{"compound": "α-tin selenide", "space_group": "Pnma, no. 62", "system": "two-dimensional (2D) nanosheet, 2 layers", "method": "rev-vdW-DF2", "reciprocal of the direction-averaged inverse hole effective mass [mₑ]": 0.177}
{"compound": "yttrium niobate", "space_group": "P2/c, no. 13", "method": "GGA-PBE", "reciprocal of the direction-averaged inverse hole effective mass [mₑ]": 1.750}
{"compound": "Ge2NBr", "space_group": "Pmn21, no. 31", "method": "rVV10", "remark": "doubtful", "reciprocal of the direction-averaged inverse hole effective mass [mₑ]": 0.474}
{"compound": "ordered SnS1.5Se0.5", "space_group": "R-3m, no. 166", "method": "GGA-PBEsol", "reciprocal of the direction-averaged inverse hole effective mass [mₑ]": 0.662, "G_VRH [GPa]": 25.54, "Young's modulus (Voigt–Reuss–Hill average) [GPa]": 63.06, "elastic constant C11 [GPa]": 74.67, "elastic constant C12 [GPa]": 21.52, "elastic constant C13 [GPa]": 19.51}
{"compound": "Mg2SnZn9O12", "space_group": "P31m", "method": "LDA", "remark": "doubtful", "reciprocal of the direction-averaged inverse hole effective mass [mₑ]": 2.107}
{"compound": "WS2", "space_group": "P63/mmc", "system": "sheet, 1 layer", "method": "rev-vdW-DF2", "reciprocal of the direction-averaged inverse hole effective mass [mₑ]": 0.415}
{"compound": "Sn2GeSi2CN8", "space_group": "Pm, no. 6", "method": "GGA-PBE", "remark": "doubtful", "reciprocal of the direction-averaged inverse hole effective mass [mₑ]": 1.794}
{"compound": "ordered Sn0.5Ge0.5S0.25Se0.75", "space_group": "Pm, no. 6", "system": "two-dimensional (2D) nanosheet, 1 layer", "method": "rev-vdW-DF2", "reciprocal of the direction-averaged inverse hole effective mass [mₑ]": 0.237}
{"compound": "α-PtO2", "space_group": "P-3m1", "system": "sheet, 1 layer", "method": "vdW-DF-C09", "remark": "doubtful", "reciprocal of the direction-averaged inverse hole effective mass [mₑ]": 2.680}
{"compound": "La4CrWO12", "space_group": "Amm2, no. 38", "method": "optB88-vdW", "remark": "doubtful", "reciprocal of the direction-averaged inverse hole effective mass [mₑ]": 2.265}
{"compound": "ordered Sn0.5Ge0.5Se", "space_group": "Pmc21, no. 26", "system": "two-dimensional (2D) nanosheet, 2 layers", "method": "SCAN", "reciprocal of the direction-averaged inverse hole effective mass [mₑ]": 0.246}
{"compound": "Ag2AlGaTe4", "space_group": "I-4", "method": "SCAN", "reciprocal of the direction-averaged inverse hole effective mass [mₑ]": 0.214}
{"compound": "NaLaHf2O6", "space_group": "Imm2, no. 44", "method": "r²SCAN", "remark": "doubtful", "reciprocal of the direction-averaged inverse hole effective mass [mₑ]": 1.923}
{"compound": "Zn6Te3S2Se", "space_group": "P-4m2, no. 115", "method": "GGA-PBEsol", "reciprocal of the direction-averaged inverse hole effective mass [mₑ]": 0.214, "formation energy referenced to the P-4m2 phases of Zn6S5Se and Zn6Te5Se [meV/atom]": 42.99}
{"compound": "shcherbinaite (vanadium pentoxide)", "method": "LDA", "reciprocal of the direction-averaged inverse hole effective mass [mₑ]": 3.068}
{"compound": "ordered Ga0.5Al0.5P0.5Sb0.5", "space_group": "R3m, no. 160", "method": "GGA-PBE", "remark": "doubtful: the gap is so narrow that the bands may be inverted", "reciprocal of the direction-averaged inverse hole effective mass [mₑ]": 0.133}
{"compound": "BaSr2Ti3O9", "space_group": "P3m1", "method": "GGA-PBE", "reciprocal of the direction-averaged inverse hole effective mass [mₑ]": 1.351, "formation energy referenced to the R3m phases of BaTiO3 and SrTiO3 [meV/atom]": 5.904}
{"compound": "MgIn2Se4", "space_group": "R-3m", "system": "sheet, 2 layers", "method": "r²SCAN", "reciprocal of the direction-averaged inverse hole effective mass [mₑ]": 1.276}
{"compound": "Zr2TiSnN4Cl4", "space_group": "Fmm2", "method": "LDA", "remark": "doubtful", "reciprocal of the direction-averaged inverse hole effective mass [mₑ]": 0.607}